Simulation summary

Ge–O bond cleavage in Ge(OH)₃-OGe(OH)₃ (a cluster model of GeO₂) by HF₂⁻ in aqueous solution, plus 6 explicit H2O, etchant conc. 1 M, proceeding associatively / r2SCAN-D4/SMD//B3LYP-D4 (remark: this method missed its lab check) / Gibbs energy barrier at 25 °C (largest rise from the reactants or any minimum reached first): 13.7 kJ/mol / log10 of the Eyring rate per bond in s⁻¹ (25 °C, 1 mol/L of etchant): 10.4
hydrolysis of the Si-Si bond in Si(SiH₃)(OH)₂-SiH₃ (a cluster model of silicon) in aqueous solution, 1 further explicit water, in pure water, an alternative to the lowest path found, direct path with no adduct / ωB97M-V/C-PCM//B3LYP-D4 (remark: this method missed its lab check) / Gibbs energy barrier at 25 °C (largest rise from the reactants or any minimum reached first): 121.8 kJ/mol
the aqueous cleavage of the Si-O bond of Si(CH3)(OH)2-OSiH3 (a cluster model of a low-k organosilicate) by H3PO4, 4 further explicit waters, etchant at 1 mol/L, associative path / LC-ωPBE-D3(BJ)/SMD//B3LYP-D4 (remark: this method missed its lab check) / Gibbs energy barrier at 25 °C (largest rise from the reactants or any minimum reached first): 74.9 kJ/mol / log10 of the Eyring rate per bond in s⁻¹ (25 °C, 1 mol/L of etchant): -0.3
the aqueous cleavage of the Si-O bond of Si(OH)3-OSi(OH)3 (a cluster model of SiO2) by H3PO4, 2 further explicit waters, etchant at 1 mol/L, an alternative to the lowest path found, associative path / r2SCAN-D4/SMD//B3LYP-D4 (remark: this method missed its lab check) / Gibbs energy barrier at 25 °C (largest rise from the reactants or any minimum reached first): 66.5 kJ/mol
the aqueous cleavage of the Zn-O bond of Zn(OH)(H2O)2-OZn(OH)(H2O)2 (a cluster model of an oxide of In, Ga, Zn or Sn, such as IGZO or ITO) by NH2OH (by its O), 3 further explicit waters, etchant at 1 mol/L, an alternative to the lowest path found, a path on which the metal first binds the new group / PBE0-D3(BJ)/SMD//B3LYP-D4 (remark: this method missed its lab check; the metal has fewer neighbors than in many solids, so may react far more easily than its film; the metal may hold too few waters; ωB97M-V's barriers on metals are below measured ones; forms with a further bridge, which can be much lower, were left out) / Gibbs energy barrier at 25 °C (largest rise from the reactants or any minimum reached first): 32.2 kJ/mol
the aqueous oxidation of the Ge-Ge bond of Ge(OH)2F-GeH3 (a cluster model of germanium) by H2O2, 3 further explicit waters, etchant at 1 mol/L, multistep oxidation / PBE0-D3(BJ)/SMD//B3LYP-D4 (remark: this method missed its lab check; ωB97M-V's barriers for Ge and SiGe are far above those from measured etch rates) / Gibbs energy barrier at 25 °C (largest rise from the reactants or any minimum reached first): 99.0 kJ/mol / log10 of the Eyring rate per bond in s⁻¹ (25 °C, 1 mol/L of etchant): -4.5
the aqueous cleavage of the Si-Si bond of SiH2-SiH2 in the ring SiH2(SiH2)4 (a cluster model of amorphous silicon) by OH⁻, 3 further explicit waters, etchant at 1 mol/L, associative path / PBE0-D3(BJ)/SMD//B3LYP-D4 (remark: this method missed its lab check) / Gibbs energy barrier at 25 °C (largest rise from the reactants or any minimum reached first): 54.9 kJ/mol / log10 of the Eyring rate per bond in s⁻¹ (25 °C, 1 mol/L of etchant): 3.2
H₃O⁺-mediated Si–O bond hydrolysis in Si(OH)₃–OSiH₃ (SiO₂ cluster model) in aqueous solution, 6 additional explicit H₂O, etchant at 1 mol L⁻¹, alternative pathway (associative) rather than the lowest found / PBE0-D3(BJ)/SMD//B3LYP-D4 (remark: this method missed its lab check; probably too high, as the hydronium must stay beside the bond) / Gibbs energy barrier at 25 °C (largest rise from the reactants or any minimum reached first): 77.9 kJ/mol
Cd–Te bond cleavage in Cd(OH)(H₂O)₂-TeH (a cluster model of CdTe) by OH⁻ in aqueous solution, hydrolytic pathway, 1 M etchant, 3 added explicit waters / LC-ωPBE-D3(BJ)/SMD//B3LYP-D4 (remark: this method missed its lab check; the metal has fewer neighbors than in many solids, so may react far more easily than its film; the metal may hold too few waters; ωB97M-V's barriers on metals are below measured ones) / Gibbs energy barrier at 25 °C (largest rise from the reactants or any minimum reached first): 52.5 kJ/mol / log10 of the Eyring rate per bond in s⁻¹ (25 °C, 1 mol/L of etchant): 3.6
F⁻-mediated scission, with NH₄⁺ present, of the Ge-Ge σ bond in Ge(OH)₃-GeH₃ in water (cluster model of germanium), associative reaction path, 1 M etchant as a preformed complex, 3 added explicit waters / ωB97M-V/C-PCM//B3LYP-D4 (remark: this method missed its lab check; ωB97M-V's barriers for Ge and SiGe are far above those from measured etch rates) / Gibbs energy barrier at 25 °C (largest rise from the reactants or any minimum reached first): 122.1 kJ/mol / log10 of the Eyring rate per bond in s⁻¹ (25 °C, 1 mol/L of preassociated etchant): -8.6
aqueous oxidation of the Ge-Ge bond of GeH-Ge at a corner of a ten-atom cage cut from germanium and capped with H, as on a (111) face (a cluster model of germanium) by H2O2, microsolvated by 3 additional waters, 1 mol/L etchant, concerted oxidation / ωB97M-V/SMD//B3LYP-D4 (remark: this method missed its lab check; B3LYP-D4 and ωB97M-V disagree, so the saddle may be misplaced; probably too high, as this functional overestimates saddles with a long O-O bond; ωB97M-V's barriers for Ge and SiGe are far above those from measured etch rates) / Gibbs energy barrier at 25 °C (largest rise from the reactants or any minimum reached first): 175.7 kJ/mol / log10 of the Eyring rate per bond in s⁻¹ (25 °C, 1 mol/L of etchant): -18.0 / log10 of the second-order Eyring rate constant per bond in L mol⁻¹ s⁻¹ (25 °C, dilute limit): -18.0
Ge–O bond cleavage in Ge(OH)₃-OH by HF with H₃O⁺ in aqueous solution, associative mechanism, not the lowest pathway located, 3 additional explicit waters, preformed etchant complex at 1 mol/L / r2SCAN-D4/SMD//B3LYP-D4 (remark: this method missed its lab check) / Gibbs energy barrier at 25 °C (largest rise from the reactants or any minimum reached first): 28.5 kJ/mol
the aqueous cleavage of the Ge-O bond of Ge(OH)-OGeOH (a cluster model of GeO) by OH⁻, 3 further explicit waters, etchant at 1 mol/L, associative path / ωB97M-V/SMD//B3LYP-D4 (remark: this method missed its lab check) / Gibbs energy barrier at 25 °C (largest rise from the reactants or any minimum reached first): 72.9 kJ/mol / log10 of the Eyring rate per bond in s⁻¹ (25 °C, 1 mol/L of etchant): 0.0 / log10 of the second-order Eyring rate constant per bond in L mol⁻¹ s⁻¹ (25 °C, dilute limit): 8.8
aqueous reaction of water with the Al₂O₃ model cluster AlCl₂(H₂O)-OAl(OH)₂(H₂O) that breaks the Al–O bond, extra explicit H2O: 3, medium: pure water, reaction: hydrolysis / LC-ωPBE-D3(BJ)/SMD//B3LYP-D4 (remark: this method missed its lab check; the metal has fewer neighbors than in many solids, so may react far more easily than its film; the metal may hold too few waters; ωB97M-V's barriers on metals are below measured ones; forms with a further bridge, which can be much lower, were left out) / Gibbs energy barrier at 25 °C (largest rise from the reactants or any minimum reached first): 50.1 kJ/mol / log10 of the Eyring rate per bond in s⁻¹ (25 °C, in pure water): 4.0
Si–O bond cleavage in SiF₃-OSiH₃ (a cluster model of SiO₂) by aqueous NH₂OH attacking through its O atom, plus 3 explicit H2O, etchant conc. 1 M, proceeding associatively / ωB97M-V/C-PCM//B3LYP-D4 (remark: this method missed its lab check) / Gibbs energy barrier at 25 °C (largest rise from the reactants or any minimum reached first): 42.0 kJ/mol / log10 of the Eyring rate per bond in s⁻¹ (25 °C, 1 mol/L of etchant): 5.4
Ge–Ge bond scission in the Ge model cluster Ge(OH)F₂–GeH₃ by F⁻(aq), 3 additional explicit H₂O, etchant at 1 mol L⁻¹, alternative pathway (associative) rather than the lowest found / r2SCAN-D4/SMD//B3LYP-D4 (remark: this method missed its lab check; the vibrations don't confirm a saddle; ωB97M-V's barriers for Ge and SiGe are far above those from measured etch rates) / Gibbs energy barrier at 25 °C (largest rise from the reactants or any minimum reached first): 124.6 kJ/mol
nucleophilic cleavage of the Si–Cl bond in Si(SiH₃)₃–Cl (a cluster model for Si following a halogen etch) by the F⁻ anion in aqueous media, plus 3 explicit H2O, etchant conc. 1 M, proceeding associatively / ωB97M-V/SMD//B3LYP-D4 (remark: this method missed its lab check; rough, as its top isn't a saddle) / Gibbs energy barrier at 25 °C (largest rise from the reactants or any minimum reached first): 29.4 kJ/mol / log10 of the Eyring rate per bond in s⁻¹ (25 °C, 1 mol/L of etchant): 7.6
aqueous etching reaction in which HF acts with HCl to split the Si–N bond of Si(NHSiH₃)F₂-NHSiH₃ (a model cluster for Si3N4), associative reaction path, 1 M etchant as a preformed complex, 3 added explicit waters / LC-ωPBE-D3(BJ)/SMD//B3LYP-D4 (remark: this method missed its lab check; ωB97M-V's Si-N barriers are far below those from measured etch rates) / Gibbs energy barrier at 25 °C (largest rise from the reactants or any minimum reached first): 61.1 kJ/mol / log10 of the Eyring rate per bond in s⁻¹ (25 °C, 1 mol/L of preassociated etchant): 2.1
the aqueous cleavage of the Ge-Si bond of Ge(SiH3)2(OH)-SiH3 (a cluster model of SiGe) by water (helped by NH3), 3 further explicit waters, etchant at 1 mol/L, associative path / ωB97M-V/C-PCM//B3LYP-D4 (remark: this method missed its lab check; ωB97M-V's barriers for Ge and SiGe are far above those from measured etch rates) / Gibbs energy barrier at 25 °C (largest rise from the reactants or any minimum reached first): 130.1 kJ/mol / log10 of the Eyring rate per bond in s⁻¹ (25 °C, 1 mol/L of etchant): -10.0
the aqueous oxidation of the Si-Si bond of SiH2(OH)-SiH3 (a cluster model of silicon) by H2O2 with F⁻, 3 further explicit waters, etchant at 1 mol/L, its parts already together, multistep oxidation / r2SCAN-D4/SMD//B3LYP-D4 (remark: this method missed its lab check) / Gibbs energy barrier at 25 °C (largest rise from the reactants or any minimum reached first): 51.6 kJ/mol / log10 of the Eyring rate per bond in s⁻¹ (25 °C, 1 mol/L of preassociated etchant): 3.8
Ge–Si bond cleavage in GeH(SiH₃)(OH)-SiH₃ (a cluster model of SiGe) by aqueous F⁻ in the presence of NH₄⁺, 3 extra explicit H2O, preassociated etchant at 1 mol/L, alternative to the lowest path found, direct route, no adduct / r2SCAN-D4/SMD//B3LYP-D4 (remark: this method missed its lab check; ωB97M-V's barriers for Ge and SiGe are far above those from measured etch rates) / Gibbs energy barrier at 25 °C (largest rise from the reactants or any minimum reached first): 134.3 kJ/mol
germanium–germanium bond cleavage of Ge(OH)₃–GeH₃ by HF with H₃O⁺ in water, modelling germanium, associative mechanism, not the lowest pathway located, 3 additional explicit waters, preformed etchant complex at 1 mol/L / r2SCAN-D4/SMD//B3LYP-D4 (remark: this method missed its lab check; ωB97M-V's barriers for Ge and SiGe are far above those from measured etch rates) / Gibbs energy barrier at 25 °C (largest rise from the reactants or any minimum reached first): 174.1 kJ/mol
the aqueous oxidation of the Si-H bond of SiH2(NH2)-H (a cluster model of hydrogen-rich nitride or polysilazane) by peracetic acid, 3 further explicit waters, etchant at 1 mol/L, multistep oxidation / ωB97M-V/C-PCM//B3LYP-D4 (remark: this method missed its lab check; probably overstates the barrier, as another protonated group would leave first) / Gibbs energy barrier at 25 °C (largest rise from the reactants or any minimum reached first): 70.9 kJ/mol / log10 of the Eyring rate per bond in s⁻¹ (25 °C, 1 mol/L of etchant): 0.4
the aqueous cleavage of the Si-F bond of Si(OH)3-F by acid hydrolysis with H3O⁺, 6 further explicit waters, etchant at 1 mol/L, an alternative to the lowest path found, associative path / ωB97M-V/C-PCM//B3LYP-D4 (remark: this method missed its lab check; probably too high, as the hydronium must stay beside the bond) / Gibbs energy barrier at 25 °C (largest rise from the reactants or any minimum reached first): 96.7 kJ/mol